First-principles data

| Compound | Symmetry | Functional | Magnetic moment [μB per atom] | experimental value |
|---|---|---|---|---|
| In3O4 | Fd-3m | r²SCAN | 0.00 | - |
| Li2Cu4TaVS8 | P-42m | HSE | 0.00 | - |
| Nb<sub>4</sub>Sr<sub>3</sub>O<sub>8</sub>Te | P2<sub>1</sub>/m, No. 11 | GGA-PBEsol | 0.00 | - |
| BeB<sub>2</sub>O<sub>4</sub> | Pc, No. 7 | r²SCAN | 0.00 | - |
| CdAg<sub>2</sub>SiTe<sub>4</sub> | Pmn2<sub>1</sub>, No. 31 | r²SCAN | 0.00 | - |
| SOF<sub>2</sub> | Pca2<sub>1</sub>, No. 29 | HSE06+D3 | 0.00 | - |
| CrB-type CoY | Cmcm, No. 63 | r²SCAN | 0.00 | CoY (amorphous): saturation moment per atom = 0.3 μB (film, 4.2 K) |
| AgAlSe2 | Pna21 | r²SCAN+rVV10 | 0.00 | - |
| NiKO<sub>2</sub> | Pmmn, No. 59 | r²SCAN+U | 0.00 | - |
| As<sub>3</sub>Te<sub>4</sub> | R-3m, No. 166 | vdW-DF-cx | 0.00 | - |
| LiSb<sub>3</sub>Te<sub>2</sub> | P-3m1, No. 164 | r²SCAN+rVV10 | 0.00 | - |
| Na<sub>8</sub>LiC<sub>3</sub>N<sub>15</sub> | Pm-3m, No. 221 | r²SCAN | 0.00 | - |
| antiperovskite InSc<sub>3</sub>N | - | r²SCAN | 0.00 | - |
| ordered Hf<sub>0.75</sub>Ti<sub>0.25</sub>N | R-3m, No. 166 | r²SCAN | 0.00 | - |
| IrGeP | Pmn2<sub>1</sub>, No. 31 | HSE | 0.00 | - |
| BiS | P-3m1 | vdW-DF-cx | 0.00 | - |